{"formula": "tetragonal KLi2VO4", "sg": "I-42m, #121", "xc": "DFT (r2SCAN)", "calculated bandgap energy [eV]": 4.20}
{"formula": "tetragonal CaZnGeSe4", "sg": "I-4, #82", "xc": "DFT-PBEsol", "reciprocal of the direction-averaged inverse hole effective mass [m_0]": 0.909, "Voigt–Reuss–Hill shear modulus [GPa]": 6.86, "isotropic Young's modulus in the Voigt–Reuss–Hill (VRH) scheme [GPa]": 18.57, "elastic stiffness c11 [GPa]": 55.11, "elastic stiffness c12 [GPa]": 15.66}
{"formula": "Ag2Pt5", "sg": "I4/mmm", "case": "on the lattice of Ag2Ru5", "xc": "DFT-PBEsol", "frequency of the lowest Γ-point optical mode (negative values denote imaginary frequencies) [cm^-1]": 50.85}
{"formula": "CaPdH6", "sg": "R-3m", "xc": "HSE06+BSE", "BSE refractive index at 589 nm": 2.881}
{"formula": "Cu2InAlS4", "sg": "I-42m", "case": "-1.5% uniaxial strain along [001]", "xc": "r²SCAN+D3(BJ)-ATM", "total energy per atom referenced to zero strain [meV atom⁻¹]": 0.756, "uniaxial normal stress (compression negative) [GPa]": -0.815}
{"formula": "trigonal tellurium disulfide (TeS2)", "sg": "P-3m1, #164", "xc": "HSE06+D3", "calculated Eg (direct) [eV]": 1.032}
{"formula": "BaRu2AsP", "sg": "I4mm", "xc": "hybrid DFT (HSE06)", "remark": "without LO-TO splitting", "ω_max(Γ) [cm^-1]": 373}
{"formula": "monoclinic RhCu2Al2", "sg": "Cm, #8", "xc": "DFT (r2SCAN)", "cell volume per atom [Å^3/atom]": 13.0}
{"formula": "rhombohedral Ta5Nb2", "sg": "R-3m, #166", "xc": "PET-OMAD-S (machine-learned potential)", "heat of formation [eV per atom]": 0.00}
{"formula": "tetragonal MgFePt2", "sg": "P4/mmm, #123", "xc": "hybrid DFT (HSE06)", "bulk modulus [GPa]": 70}
{"formula": "trigonal NiCu3Ag2", "sg": "P-3m1, #164", "xc": "DFT-PBEsol", "density of states within about 0.2 eV of the Fermi energy [states/eV per atom]": 0.469}
{"formula": "VMo2", "sg": "I4/mmm", "xc": "RPA@r²SCAN", "heat of formation [eV per atom]": -0.11}
{"formula": "orthorhombic Zn2N", "sg": "Pnnm, #58", "xc": "hybrid DFT (HSE06)", "cell volume per atom [Å^3/atom]": 12.4}
{"formula": "In5AlP4Sb2", "sg": "P3m1", "case": "-1.5% uniaxial strain along [1-100]", "xc": "GAM", "cell volume per atom [Å^3/atom]": 28.7}
{"formula": "monoclinic Al4GaNPAs3", "sg": "Cm, #8", "xc": "PET-OMat-S (machine-learned potential)", "cell volume per atom [Å^3/atom]": 20.0}
{"formula": "orthorhombic Ga3P2As", "sg": "C222, #21", "xc": "DFT (r2SCAN)", "theoretical density [g/cm^3]": 4.551, "mean nearest-neighbour (NN) spacing [angstrom]": 2.379, "lattice parameter a [angstrom]": 5.521, "b [angstrom]": 16.56, "unit-cell edge length c [angstrom]": 5.523, "mean bond length between the Ga site and its 4 nearest neighbours [angstrom]": 2.391}